Calculated properties

When monolayer ZrS3 contacted by Ti3C2Cl2 is calculated with r2SCAN+rVV10 with HSE06 band edges (remark: this method failed a lab check: a barrier's change between two contacts, against spectra), the electron barrier is 0.186 eV and the hole barrier is 1.84 eV.
When Im-3m Mo(110) on P-3m1 SrMg2Sb2(10-11), fit 2 is calculated with r2SCAN+rVV10 with HSE06 band edges (remark: this method failed a lab check: a barrier's change between two metals on one substrate), the electron barrier is 0.341 eV and the hole barrier is 0.954 eV.
We ran r2SCAN with HSE06 band edges on VSi2 deposited on InGaP2(110) (remark: this method failed a lab check: a barrier's change between two contacts on one III–V crystal; this method failed a lab check: a barrier's change between two nitrides or other such compounds on Si or Ge) and found that its electron barrier is 0.720 eV and its hole barrier is 1.01 eV.
We ran r2SCAN+rVV10 with HSE06 band edges on monolayer SnS on Bi(01-12) (remark: this method failed a lab check: a barrier's change between two contacts, against spectra) and found that its electron barrier is 0.986 eV and its hole barrier is 1.15 eV.